HSE06 gives orthorhombic Mg2Pb3S3Se2 [Imm2] a maximum distance from Pb to its first-shell neighbors of 3.176 Å. r²SCAN gives orthorhombic PbSnSeTe [Pmm2] a maximum distance from Pb to its first-shell neighbors of 3.279 Å. HSE06 predicts that orthorhombic ordered PbS0.2Te0.4Se0.4 [Imm2] (+1% uniaxial deformation along [010]) has a maximum distance from Pb to its first-shell neighbors of 3.233 Å. HSE06 predicts that orthorhombic Pb3STe2 [Immm] has a maximum distance from Pb to its first-shell neighbors of 3.266 Å. r²SCAN predicts that orthorhombic CsPbBr3 [Pnma] (-2% uniaxial deformation along [001]) has a maximum distance from Pb to its first-shell neighbors of 3.220 Å and a ⟨ε_⊥⟩ of 0.647 %. r²SCAN gives monoclinic PbGe3O8 [C2/m] (+1.6% uniaxial deformation along [010]) a maximum distance from Pb to its first-shell neighbors of 2.133 Å and a ⟨ε_⊥⟩ of -0.581 %. r²SCAN predicts that alpha-PbO2 (-0.8% uniaxial deformation along [100]) has a maximum distance from Pb to its first-shell neighbors of 2.237 Å and a ⟨ε_⊥⟩ of 0.369 %. r²SCAN gives orthorhombic PbGe2Si5 [Pmm2] a maximum distance from Pb to its first-shell neighbors of 2.605 Å. r²SCAN gives Pb2ZnS2Se [Cmc21] (-0.5% biaxial strain in the (001) plane) a maximum distance from Pb to its first-shell neighbors of 3.543 Å and a lattice strain Δd/d_0 of the (001) planes of 0.333 %. HSE06 predicts that monoclinic SrCaSnPbTe4 [P2/m] (+2% uniaxial deformation along [010]) has a maximum distance from Pb to its first-shell neighbors of 3.302 Å and a ⟨ε_⊥⟩ of -0.576 %. r²SCAN gives monoclinic Sn2Pb7Si [Cm] (pressurized to 2 GPa) a maximum distance from Pb to its first-shell neighbors of 2.976 Å and a volumetric strain of -5.270 %. r²SCAN predicts that monoclinic PbSn4Se5 [C2/m] (-1.2% (001) biaxial strain) has a maximum distance from Pb to its first-shell neighbors of 3.068 Å and a lattice strain Δd/d_0 of the (001) planes of 0.853 %. HSE06 gives monoclinic Pb3SnSe4 [C2/m] (pressurized to 2 GPa) a maximum distance from Pb to its first-shell neighbors of 3.057 Å and a volumetric strain of -3.558 %. r²SCAN gives orthorhombic Pb2FeTaO6 [Pmm2] (-1% uniaxial deformation along [001]) (remark: not the ground state) a maximum distance from Pb to its first-shell neighbors of 3.183 Å. HSE06+D3 predicts that beta-PbO [Pbcm] (at 0.5 GPa) has a maximum distance from Pb to its first-shell neighbors of 2.459 Å and a volumetric strain of -2.823 %. r²SCAN+rVV10 gives triclinic Pb5GeO8 [P-1] (-2% (001) biaxial strain) a maximum distance from Pb to its first-shell neighbors of 2.573 Å and a lattice strain Δd/d_0 of the (001) planes of 2.025 %. r²SCAN gives Ag2HgPbS2Te2 [C2] (-2% uniaxial strain along [010]) a maximum distance from Pb to its first-shell neighbors of 2.894 Å and a ⟨ε_⊥⟩ of 0.852 %. r²SCAN predicts that Sn2Pb3Si3 [Amm2] (-0.75% biaxial strain in the (001) plane) has a maximum distance from Pb to its first-shell neighbors of 2.901 Å and a lattice strain Δd/d_0 of the (001) planes of 0.721 %. r²SCAN predicts that orthorhombic Nb5Pb [Cmmm] has a maximum distance from Pb to its first-shell neighbors of 3.497 Å. HSE06 predicts that orthorhombic Pb2SnS3 [Pmmn] (+0.5% (001) biaxial strain) has a maximum distance from Pb to its first-shell neighbors of 3.344 Å and a lattice strain Δd/d_0 of the (001) planes of -0.073 %. PBEsol predicts that orthorhombic PbRuO3 [Pnma] has a maximum distance from Pb to its first-shell neighbors of 2.501 Å.